First-principles data

| compound | space group | functional | result |
|---|---|---|---|
| cubic ScHfIrPd | F-43m | DFT (PBEsol) | density of states within about 0.4 eV of the Fermi level 0.657 states/eV per atom |
| monoclinic Cu<sub>2</sub>HgSiSeSTe<sub>2</sub> | Cm | PET-MAD-S 1.6 (machine-learned potential) | bulk modulus 50 GPa |